Simulation summary

When the band of the C-H stretch of CH2 bonded to C and N (the higher in wavenumber of 2 such; 2 modes per cell) at the reacting site after the step N-H* + Hf(NEtMe)4 → N-Hf(NEtMe)3* + HNEtMe on β-Si$_3$N$_4$(0001) covered with NH$_2$ (6.0 nm⁻²) and NH (6.0 nm⁻²) (1.5 nm² cell) is calculated with r2SCAN+rVV10 (remark: such values missed their lab check in r2SCAN+rVV10; the product may have lower forms), the harmonic wavenumber (intensity-weighted mean) is 3042 cm-1, the anharmonic wavenumber (Morse estimate) is 2908 cm-1 and the harmonic wavenumber with D in place of H is 2241 cm-1.
We ran ωB97M-V/SMD//B3LYP-D4 with no outer waters on aqueous [Sn(HPO4)(H2O)3] (distorted seesaw, singlet, ligand bound by 1 phosphoryl O, protonated at phosphoryl O; ligand, in any protonation state: phosphate) and found that its HOMO energy is -9.964 eV, its LUMO energy (may be a diffuse state) is 0.666 eV, its continuum solvation energy is -186.8 kJ/mol and its dipole moment is 15.02 D.
When the combined attack of HF and H3O⁺ on a NbO(OH)2-ONbO(OH)2 cluster representing Nb2O5 with Nb–O bond rupture in aqueous medium (3 further explicit waters, etchant at 1 mol/L, its parts already together, a second alternative to the lowest path found, a path on which the metal first binds the new group) is calculated with r2SCAN-D4/SMD//B3LYP-D4 (remark: this method missed its lab check; rough, as a constrained structure stands in for a saddle; the metal has fewer neighbors than in many solids, so may react far more easily than its film; the metal may hold too few waters; ωB97M-V's barriers on metals are below measured ones; forms with a further bridge, which can be much lower, were left out), the Gibbs energy barrier at 25 °C (largest rise from the reactants or any minimum reached first) is 41.3 kJ/mol.
When the CHNH$_2$(a) → CHNH(a) + H(a) step on the C49-TiSi$_2$(021) slab terminated by Si (bulk cell with a < c < b) is calculated with harmonic transition-state theory on rev-vdW-DF2 (remark: this method missed its lab check on barriers; the surface itself rearranges), the log10 of the forward rate constant in s⁻¹ (200 °C) is 5.0, the log10 of the forward rate constant in s⁻¹ (300 °C) is 6.3, the log10 of the forward rate constant in s⁻¹ (400 °C) is 7.3 and the log10 of the backward rate constant in s⁻¹ (300 °C, per site at unit coverages) is 2.8.
When the 2nd TS of In-P scission in InP wet etching (etchant H$_2$SO$_4$, water solvent, cluster model In(OH)$_2$(H$_2$O)-PH$_2$) (3 further explicit waters, etchant at 1 mol/L, its parts already together, a path on which the metal first binds the new group; at this point: 2 H transfers) is calculated with ωB97M-V/SMD//B3LYP-D4, the In-P Wiberg bond order (bond to the leaving group) is 0.69, the intrinsic atomic orbital charge on the central In is 1.40 e and the intrinsic atomic orbital charge on the leaving P is -0.10 e.
When the gas-phase ligand exchange Ir(MeCp)(cod) + Al(CH3)3 → Ir(CH3)(cod) + Al(MeCp)(CH3)2 (cod: 1,5-cyclooctadiene) is calculated with PW6B95-D3(BJ)//ωB97X-D3(BJ) (remark: not checked against measurements), the reaction enthalpy at 298 K is 166.3 kJ/mol.
When the reaction Hf(NMe2)4 → Hf(NMe2)3* + NMe2* (Hf(NMe2)4 = tetrakis(dimethylamido)hafnium) at a full inhibitor layer of ethanethiol (bound by EtSH → C2H5S* + ½ H2; 6.1 per nm²), less one molecule per cell, on bare W(110) (1.48 nm² cell) is calculated with r2SCAN+rVV10 (remark: not checked against measurements), the reaction energy (from the separated reactants to the adsorbed products) is 0.58 eV.
When a Ga atom (bonded to 4 O; 3.09 Å from the defect) at an O vacancy (charge 0; the missing O was bonded to 3 In and 1 Zn; nearest metals Zn at 1.8 Å, In at 2.1 Å, In at 2.6 Å, In at 2.7 Å and Ga at 3.1 Å) in amorphous phase of In-Ga-Zn-O with 4:2:3 cation stoichiometry is calculated with r2SCAN meta-GGA (remark: not checked against measurements; a learned potential made the glass; with the core hole its sign may differ), the initial-state Ga 1s binding-energy shift (relative to its element's mean in the defect-free film) is -0.21 eV and the initial-state Ga 1s binding-energy shift (relative to the same atom without the defect) is 0.02 eV.
When P on Al's site in InAl7N8 in Cm (an ordered alloy, on the 2a site with 4 N neighbours at a mean 1.91 Å) is calculated with r2SCAN with HSE06 band edges (remark: a further charge may be stable), the highest stable charge is 2 e and the lowest stable charge is 0.00 e.
We ran rev-vdW-DF2 on c-[CH(SiCl$_3$)CHCHCHCH] adsorbed on NiSi$_2$(111) with Si termination and found that its zero-point energy change on adsorption is 0.02 eV, its net Bader charge on the adsorbate is -1.01 e, its work function change on adsorption (one adsorbate per 1.15 nm²) is -0.02 eV and its highest harmonic wavenumber of the adsorbate is 3105 cm-1.
We ran HSE06 on r2SCAN geometries (VASP) on Ga substituting for In at an intrinsic stacking fault (ISF) on (111) in indium monoantimonide (InSb) in F$\bar{4}$3m (charge 0) (remark: not checked against measurements) and found that its segregation energy (on the site nearest the fault plane, negative if bound) is 0.018 eV and its segregation energy (on the lowest site near the fault, negative if bound) is 0.006 eV.
We ran LAK + defect scattering theory on Ni$_{\mathrm{Co}}$ in cobalt monosilicide (CoSi) in P2$_1$3 (remark: not checked against measurements; only the initial slope, as a whole at.% may add far less; may not be converged with the cell's size) and found that its residual resistivity in the dilute limit is 73.2 μΩ cm per at.%.
When ferromagnetic Ni(100) with one Ni atom at a depth of 5.2 Å replaced by Al is calculated with RPBE on rescaled rev-vdW-DF2 geometries (remark: the same calculation in rev-vdW-DF2 missed its lab check on pure metals), the substitution energy (Al taken from solid Al, Ni returned to ferromagnetic solid Ni) is -1.52 eV.
We ran optB88-vdW//rev-vdW-DF2 on the reaction cyclo[CH(SiH3)CHCHCHCH]* → cyclo[CH(SiH2)CHCHCHCH]* + H* on Si-terminated MnP-type RhSi(011) (axes b < a < c) (remark: the same calculation in rev-vdW-DF2 missed its lab check; a pose with a barely broken bond is lower; the barrier may be too low, as DFT didn't follow the whole path; it probably has a faster way to split) and found that its activation barrier from the adsorbed reactant is 0.12 eV.
We ran LAK on r2SCAN geometries on an H atom (neighbours Zn at 1.67 Å (which has 3 O), In at 1.81 Å (5 O); nearest O at 2.48 and 2.57 Å) at interstitial H (charge -1; as H on metal; nearest metals Zn at 1.7 Å, In at 1.8 Å, Ga at 2.8 Å, In at 3.2 Å and Zn at 3.2 Å) in amorphous In-Ga-Zn oxide (In:Ga:Zn = 1:3:2) (remark: such values missed their lab check, which had only other elements; a learned potential made the glass; the structure isn't a minimum in HSE06; usually not the lowest form at this charge) and found that its quadrupole coupling C_Q of ²H is 0.066 MHz and its field-gradient asymmetry η is 0.48.
When Ba-doped polar orthorhombic ZrO$_2$ (Pca2₁) with Ba on 3.12% of cation sites and charge-compensating vacancies on 1.56% of O sites ((001) film at +2% biaxial strain, one quasi-random Zr31BaO63 cell, uniform polarization reversal with oxygen crossing the cation planes, through Pbcm) is calculated with r2SCAN+rVV10, the mean travel of the anions relative to the cations is 0.721 Å and the effective charge of an anion over its travel is -2.09 e.
When TaH3Cp adsorbed on Si-terminated TaSi2(10-12) is calculated with RPBE//rev-vdW-DF2 (remark: the same calculation in rev-vdW-DF2 missed its lab check; the surface itself rearranges), the formation energy (against Ta(s), CH4(g) and H2(g)) is 4.97 eV.
We ran ωB97X-D3(BJ) on gaseous 2-C4F6⁺ (doublet, cation of: hexafluoro-2-butyne) and found that its shortest C-F bond length is 1.310 Å, its longest C-F bond length is 1.322 Å, its shortest C-C bond length is 1.245 Å and its longest C-C bond length is 1.534 Å.
We ran r2SCAN+rVV10 on ZrO$_2$:Ca,W (6.25 and 6.25 cat%, respectively) in the monoclinic P21/c phase (stress-free, one quasi-random Zr28Ca2W2O64 cell) and found that its density is 5.968 g/cm³ and its effective polar phonon frequency is 337 cm-1.
When the reaction Ru(PhEt)(Et-chd) → Ru(PhEt)* + Et-chd* (Ru(PhEt)(Et-chd) = (1-ethyl-1,4-cyclohexadiene)(ethylbenzene)ruthenium) at a full inhibitor layer of aniline (bound by aniline → C6H6N* + ½ H2; 1.9 per nm²), less one molecule per cell, on bare Ru(0001) surface (1.57 nm² cell) is calculated with rev-vdW-DF2//r2SCAN+rVV10 (remark: not checked against measurements; from a constrained structure, not a true saddle), the transition-state energy (relative to the separated reactants) is -0.67 eV, the activation barrier (from the adsorbed state) is 1.83 eV and the shift of the transition-state energy by the inhibitor (inhibited less uninhibited surface, each at its best site) is 0.99 eV.
When Si in Fd-3m (in shear on (110) along [1-10], other stresses relaxed) is calculated with r2SCAN meta-GGA, the distance between the Si-Si neighbours that the load stretches most (at 0% shear strain) is 2.356 Å, the distance between the Si-Si neighbours that the load stretches most (at 1.4% shear strain) is 2.356 Å, the distance between the Si-Si neighbours that the load stretches most (at 3.5% shear strain) is 2.356 Å, the distance between the Si-Si neighbours that the load stretches most (at 7% shear strain) is 2.358 Å, the distance between the Si-Si neighbours that the load stretches most (at 10.5% shear strain) is 2.361 Å and the distance between the Si-Si neighbours that the load stretches most (at 14% shear strain) is 2.364 Å.
We ran ωB97X-D3(BJ) on gaseous Ti(NMe2)2(OH)⁺ (singlet, cation of: bis(dimethylamido)(hydroxo)titanium) and found that its Hirshfeld charge on the Ti atom is 0.81 e, its least positive Hirshfeld charge on one dimethylamido ligand is 0.13 e, its most positive Hirshfeld charge on one dimethylamido ligand is 0.16 e and its Hirshfeld charge on the hydroxo ligand is -0.11 e.
We ran B2GP-PLYP-D3(BJ)//ωB97X-D3(BJ) on the gas-phase dissociative ionization e⁻ + Mo(OMe) → Mo⁺ + OCH3 + 2 e⁻ (remark: not checked against measurements) and found that its thermochemical threshold energy at 0 K is 10.11 eV.
We ran HSE06 hybrid DFT on F$_{\mathrm{O}}$ in alpha-quartz germanium(IV) oxide in P3$_1$21 (in its lowest form at each charge) (remark: not checked against measurements) and found that its lowest principal value of the elastic dipole (positive if it expands the crystal) (charge -1, Fermi level at the valence band top) is -4.2 eV, its middle principal value of the elastic dipole (positive if it expands the crystal) (charge -1, Fermi level at the valence band top) is 0.0 eV and its highest principal value of the elastic dipole (positive if it expands the crystal) (charge -1, Fermi level at the valence band top) is 3.0 eV.